First-principles data

Task: estimate the PBE+D3 result for the point defect V_Sb^{0} (site 5 of 6) in Sb2STe2 (P3m1, trigonal) (45-atom supercell, referenced to the pure elements) (remark: doubtful: it includes the strain energy of another functional's geometry).
Answer: defect formation energy 1.86 eV